Q: What does HSE06 ΔSCF on r2SCAN geometries give for a nearest-neighbor Sb_Sn–Al_Sn pair in tetragonal rutile SnO2 (charge 0, atom: Sb with 6 O at 1.99 to 2.03 Å, part of the defect) (remark: such values missed their lab check, which had only other elements)?
A: The core-level Sb 3d binding-energy shift (relative to Sb on Sn's site at charge +1) is -0.43 eV.

Q: What does r2SCAN+rVV10 give for Mn_Hf in free-standing monolayer 1T-HfS2 (remark: such values missed their lab check)?
A: The transition level above valence band (0/-1) is 1.04 eV, the transition level below conduction band (0/-1) is 0.59 eV, the transition level relative to the vacuum level (0/-1) is -5.67 eV, the transition level above valence band (-1/-2) is 1.67 eV, the transition level below conduction band (-1/-2) is -0.04 eV and the transition level relative to the vacuum level (-1/-2) is -5.04 eV.

Q: What does r2SCAN+rVV10 give for ML-MoS2 with a substitutional O density of 0.7 nm⁻² on S sites (1.40 nm² cell)?
A: The mean Bader charge (added O bonded to 3 Mo) is -1.05 e and the mean O-Mo bond length (added O bonded to 3 Mo) is 2.082 Å.

Q: What does HSE give for an O vacancy (charge +1; the missing O was bonded to 4 In; nearest metals In at 2.2 Å, In at 2.3 Å, In at 2.5 Å, In at 2.5 Å and Ga at 3.5 Å) in amorphous InGaZnO4 of low density (5.53 g/cm³) (remark: not checked against measurements; a learned potential made the glass)?
A: The energy relative to the mean of the two neighbouring charge states (positive if this form is never stable) is 0.76 eV.